Simulation summary

| compound | space group | experiment | functional | remark | E_f [eV per atom] |
|---|---|---|---|---|---|
| Cr3Al9Si | P63/mmc | - | PBE | - | -0.18 |
| orthorhombic SbNi3 | - | formation enthalpy = -75.3 kJ/mol, or -0.195 eV/atom (δ) | LDA | doubtful: it includes the strain energy of another functional's geometry | -0.19 |